Formula; Space group; System; Theory; Result
AlGa3N2Sb2; P3m1; -; MACE-MPA-0 (machine-learned potential); bulk modulus B0 55 GPa
In4BP4Sb; R3m, No. 160; 3 GPa; DFT-HSE06; atomic volume 23.6 Å3/atom